| Formula | Space group | Theory | Formation energy from the elements [eV per atom] |
|---|---|---|---|
| Al2 Ni2 Si1 | P-3m1, trigonal | r²SCAN | -0.59 |
| defect chalcopyrite cadmium selenogallate | - | HSE06+D3 | -0.73 |
| Au3 Ba1 Ge3 Y2 | P3m1, trigonal | PBE | -0.80 |
| Ca1 O3 Po1 | R-3, rhombohedral | r²SCAN | -2.00 |
| Cu2 Ni5 | C2/m, monoclinic | r²SCAN | 0.03 |
| TlMgCl3 | Pnma | r²SCAN | -1.78 |
| half-Heusler LuNiSb | F-43m | r²SCAN | -0.96 |
| Ag1 Mo6 S8 | R-3, rhombohedral | r²SCAN | -0.75 |
| trizirconium tetranitride (Zr3N4) | P2_1/m, monoclinic | r²SCAN | -1.73 |
| α-Hg3S2Cl2 | - | r²SCAN | -0.54 |
| Bi1 F1 Sr2 | P2_1/c, monoclinic | r²SCAN | -2.29 |
| Ra2BaTiO5 | I4/mcm | r²SCAN | -3.07 |